First-principles data

With HSE06, we obtain for La2N (P4/mmm, #123) a computed bandgap of 0.00 eV.
With HSE06, we obtain for HfNb5Pd2 (Immm, #71) (-2% biaxial strain in the (100) plane) a computed bandgap of 0.00 eV.
Calculations on YPd2Al3 (P6/mmm, #191) with v2-sregTM yield a computed bandgap of 0.00 eV.
With WC, we obtain for CaZnSn (C2/m, #12) a computed bandgap of 0.00 eV.
With HSE06+D3(BJ), we obtain for cinnabar (HgS) a computed bandgap of 2.27 eV. In the lab, it shows a band gap of 2.1 eV (cinnabar (alpha), direct).
Calculations on HfTi3Si2C6 (P3m1) with PBEsol+DMFT yield a computed bandgap of 0.84 eV.
Calculations on Ga2Al5As7 (R3m, #160) with DD-RSH-CAM+SOC yield a computed bandgap of 1.87 eV.
Calculations on Li4ZrS4 (I-42m, #121) with HSE12s yield a computed bandgap of 3.94 eV.
With HSE12s, we obtain for Hf3NbN4 (I4/mmm) a computed bandgap of 0.00 eV.
With HSE06, we obtain for In4N2PAs (R3m, #160) a computed bandgap of 0.00 eV.
Calculations on Ta2ZnC (R3m, #160) with AM05 yield a computed bandgap of 0.00 eV.
Calculations on Co4Ni (Immm, #71) (-1.2% biaxial strain in the (100) plane) with HSE06 yield a computed bandgap of 0.00 eV.
Calculations on AlSe (R-3m, #166) with HSE12s yield a computed bandgap of 1.80 eV.
With LDA (VWN), we obtain for PtNi2Pb (I-4m2, #119) (on the lattice of PtNi2Ga) a computed bandgap of 0.00 eV.
Calculations on MgZn5CdS7 (Cm, #8) with r2SCAN yield a computed bandgap of 2.56 eV.
Calculations on V4Co4SiGe3 (P-43m, #215) with GW (G₀W₀@PBEsol) yield a computed bandgap of 1.02 eV.
Calculations on CaO2 (C2/c) (+1% uniaxial strain along [010]) with HSE06 yield a computed bandgap of 5.31 eV.
With r2SCAN+D3(BJ), we obtain for SbS2 (C2/m, #12) (-1% biaxial strain in the (001) plane) a computed bandgap of 0.87 eV.
Calculations on Nb2WRuC4 (P3m1) with HSE06 yield a computed bandgap of 0.00 eV.
Calculations on BaAg2GeS4 (I222) with PBEsol yield a computed bandgap of 0.50 eV. Measurements on BaAg2GeS4 (tetragonal, I-42m) find a band gap of 2.12 eV.
With evGW0@r2SCAN, we obtain for Ba2LaTaO6 (C2/m, #12) a computed bandgap of 5.40 eV.
With HSE06, we obtain for Tl2HSBr (P21/m) a computed bandgap of 2.44 eV.
Calculations on Na2SnZrS4 (P2/m, #10) (on the lattice of Na2SnZrSe4) with HSE06 yield a computed bandgap of 0.95 eV.
Calculations on Au2AgCuIn2 (P-4m2, #115) with optB88-vdW yield a computed bandgap of 0.00 eV.